| Compound | Space group | Theory | Remark | Conduction-band effective mass [m_e] |
|---|---|---|---|---|
| AgY$_{3}$O$_{6}$ | P2/m | rMS-RPBEl | - | 1.05 |
| MgIn2SiO6 | R3 | r²SCAN | - | 0.31 |
| Ti$_{2}$CN$_{4}$ | P-3m1 | r²SCAN | - | 1.09 |
| ScCsS$_{2}$ | P-3m1 | r²SCAN | - | 0.59 |
| ZnKSO$_{4}$F | C2/c | r²SCAN+D3(BJ)-ATM | - | 0.53 |
| Ga$_{4}$CO$_{4}$ | I-4 | GGA-PBEsol | - | 0.24 |
| aluminum monoxycarbide (Al$_{2}$CO) | R-3m | GGA-PBEsol | - | 0.28 |
| CsHSe | Pm | rev-vdW-DF2 | - | 0.40 |
| Fr2KYI6 | Fm-3m | HSE | doubtful | 1.06 |
| In$_{3}$BP$_{4}$ | P-4m2 | r²SCAN | doubtful | 0.27 |
| Be₂HgSe₄Zn | I-4, #82 | GLLB-SC | - | 0.19 |
| NaCsI$_{2}$ | P4/nmm | r²SCAN+D4 | - | 0.34 |
| Al$_{2}$Ga$_{2}$Te$_{3}$S$_{3}$ | Cm | SCAN+rVV10 | - | 0.39 |
| VTaMg$_{4}$As$_{6}$ | Cm | OFR2 | - | 0.82 |
| AlGa$_{3}$In$_{3}$P$_{7}$ | R3m | GGA-PBEsol | - | 0.10 |
| BiAuCsRb | Ama2 | r²SCAN+D3(BJ)-ATM | - | 0.23 |
| BiNaSe$_{2}$ | R3m | rSCAN | - | 0.19 |
| BeSr$_{3}$N$_{2}$O | P4/mmm | mTASK | - | 0.62 |
| SrCl4 | P-1 | HLE16 | doubtful | 3.32 |
| AuNaCs$_{2}$O | P4/mmm | GGA-PBEsol | - | 0.27 |
| B$_{2}$NP | P-4m2 | GFN1-xTB (tight binding) | - | 0.63 |
| CaBa$_{7}$O$_{8}$ | P-6m2 | PBEsol+D3(BJ) | - | 0.56 |
| LiNa$_{2}$Sb | F-43m | GGA-PBEsol | - | 0.27 |
| Zn$_{3}$PbO$_{4}$ | P-4m2 | HSE | - | 0.26 |
| YNbO4 | I41/amd | r²SCAN+D3(BJ)-ATM | - | 1.03 |
| NiScAs | F-43m | GGA-PBEsol | doubtful | 1.03 |
| InRbCsBr$_{5}$ | Pmmm | SCAN | - | 0.53 |
| SrBa$_{3}$H$_{6}$Br$_{2}$ | Cm | optPBE-vdW | doubtful | 0.57 |
| ZnLaMg$_{2}$P$_{3}$ | P6$_{3}$/mmc | WC | - | 0.42 |
| Pb6Se3TeS2 | C2/m | HLE16 | - | 0.22 |
| MgCd2Zn2S5 | Imm2 | GGA-PBEsol | - | 0.17 |
| Cs3KH4O4 | P1 | TASK | - | 0.72 |